ThRhBi (Pnma) by HSE06 -> calculated electronic band gap 0.07 eV
rhombohedral NaNbS₃ (R3c, #161) by DD-r2SCANH with spin-orbit coupling -> calculated electronic band gap 1.51 eV
hexagonal BN (boron nitride) (P-6m2, #187) by optB86b-vdW -> calculated electronic band gap 3.45 eV [measured: BN (hexagonal, P63/mmc): band gap 6.4 eV (approximate)]
tetragonal ordered CdSn₀.₅Si₀.₅As₂ (I-4, #82) by r2SCAN+rVV10 -> calculated electronic band gap 0.58 eV